Computed values

## P3Pd5Sr (space group Cmcm, #63)
r2SCAN results
spectral reflectance R(λ) at 450 nm: 46 %
spectral reflectance R(λ) at 550 nm: 52 %
spectral reflectance R(λ) at 633 nm: 54 %
spectral reflectance R(λ) at 650 nm: 54 %

## Al13Sr7 (space group P-3m1, #164)
r2SCAN results
spectral reflectance R(λ) at 450 nm: 58 %
spectral reflectance R(λ) at 550 nm: 56 %
spectral reflectance R(λ) at 633 nm: 54 %
spectral reflectance R(λ) at 650 nm: 55 %

## BSc6Se5 (space group C2/m, #12)
r2SCAN results
spectral reflectance R(λ) at 450 nm: 26 %
spectral reflectance R(λ) at 550 nm: 26 %
spectral reflectance R(λ) at 633 nm: 33 %
spectral reflectance R(λ) at 650 nm: 33 %

## AgCaSn3 (space group Cm, #8)
r2SCAN results
spectral reflectance R(λ) at 450 nm: 64 %
spectral reflectance R(λ) at 550 nm: 57 %
spectral reflectance R(λ) at 633 nm: 59 %
spectral reflectance R(λ) at 650 nm: 60 %